1. C2ClNO [P-1, no. 2], under 1 GPa pressure: HSE06+D3 volume 16.7 Å³/atom